Calculated properties

Formula; Case; Theory; Strain energy E_s [meV atom⁻¹]; Longitudinal stress in uniaxial tension (+) or compression (−) [GPa]
WC-type NbN; -3% uniaxial strain along [11-20]; HSEsol; 18.87; -19.90